Within r2SCAN+SOC, the ZrAuZn₂(110) surface (Fm3̄m) (slab thickness = 4.5 Å) is found to have a work function φ of 4.06 eV.

A neutral B interstitial in CrNi3Te4 (P-43m) (32-atom cell) was studied in LDA, where its electronic DOS in a window of about ±0.4 eV centered on the Fermi energy equals 0.717 states/eV per atom, its total spin magnetic moment of the cell equals 0.000 μ_B and its largest on-site spin moment equals 0.000 μ_B.

Within HSE, Sc₈Hf₂Zr (P1̄) is found to have an electronic DOS in a window of about ±0.4 eV centered on the Fermi energy of 1.118 states/eV per atom.

the VSn₂(101) surface (I4/mcm) (slab thickness = 6.2 Å) was studied in HSE, where its calculated band-gap energy equals 0.00 eV.

Ba2Rh5Ge4 (Fmmm) was studied in r²SCAN, where its cell length a equals 5.880 angstrom, its lattice constant b equals 10.51 angstrom and its unit-cell edge length c equals 14.14 angstrom.

Within r2SCAN+rVV10, Mg2MnI4Br2 (C2/m) is found to have an avg. distance from I to its 3 NNs of 2.902 angstrom and an avg. distance from Br to its 3 NNs of 2.705 angstrom.

WRu3Ge4 (R3) was studied in SCAN+rVV10, where its electronic DOS in a window of about ±0.4 eV centered on the Fermi energy equals 0.581 states/eV per atom.

Within r²SCAN, MgTaCu₄ (F4̄3m) is found to have an electronic DOS in a window of about ±0.4 eV centered on the Fermi energy of 0.629 states/eV per atom.

InBNP (Cm) was studied in GGA-PBEsol, where its bulk modulus equals 82 GPa.

Within HSE, the AgHg₂AlSe₄(100) surface (I4̄2m) (slab thickness = 15.0 Å) is found to have an ionisation energy of 6.53 eV.

A neutral Na vacancy in K₂NaBP₂ (C2/m) (36 atoms per supercell) was studied in GGA-PBEsol (remark: doubtful), where its total spin magnetic moment of the cell equals 0.257 μ_B and its largest on-site spin moment equals 0.021 μ_B.

In substituting for Zn in Mg3ZnO4 (C2/c) (1 in 4) was studied in r²SCAN, where its cell length a equals 10.49 angstrom, its lattice constant b equals 6.051 angstrom, its unit-cell edge length c equals 5.240 angstrom, its average distance from the dopant site to its 6 nearest neighbors equals 2.235 angstrom and its change in cell volume per atom equals 4.214 %.

Within LDA, a neutral Ni vacancy in ZrNi₄Ga (F4̄3m) (24 atoms per supercell) is found to have an electronic DOS in a window of about ±0.4 eV centered on the Fermi energy of 0.829 states/eV per atom.

CaPdCuGa (R3m) was studied in LDA (remark: doubtful: it includes the strain energy of another functional's geometry), where its heat of formation equals -0.49 eV/atom.

Mg2NH (Fd-3m) was studied in mBJ, where its electron band mass equals 0.52 m_e.

A neutral native S interstitial in ZrSn₄S₇Se₃ (P3m1) (45-atom cell, μ_i = μ_i(pure element)) was studied in r2SCAN+D3(BJ), where its formation energy equals 1.02 eV.

Within r2SCAN+rVV10, the (100) surface of Sr2Pd4P3 (I-4m2) (8.4 Å film) is found to have an electronic DOS in a window of about ±0.2 eV centered on the Fermi energy of 0.426 states/eV per atom.

the Y₃RhIn₂Al₃(101̄0) surface (P6̄2m) (slab thickness = 6.2 Å) was studied in r2SCAN+SOC, where its work function φ equals 3.36 eV.

Ra₂IBr₇ (P1) was studied in r²SCAN, where its average Br nearest-neighbor distance equals 2.822 angstrom.

Within optB88-vdW, a neutral Ta vacancy in TiTaB₃ (Cmcm) (50 atoms per supercell) is found to have an electronic DOS in a window of about ±0.4 eV centered on the Fermi energy of 0.224 states/eV per atom.

Within r²SCAN, the Sr₃Au₂Sn(110) surface (P4/mmm) (slab thickness = 8.0 Å) is found to have an E_surf of 0.56 J m⁻².

Substitutional Y on the Sc site in hexagonal delafossite ScCuO₂ (1 in every 8 substituted) was studied in r²SCAN, where its substitutional energy equals 0.36 eV.

S substituting for O in Y3InO (P63/mmc) (1 in 6) was studied in HSE, where its substitutional energy equals 2.70 eV.

Within GGA-PBEsol, the NbW(111) surface (Fd3̄m) (slab thickness = 14.8 Å) is found to have a work function φ of 3.66 eV.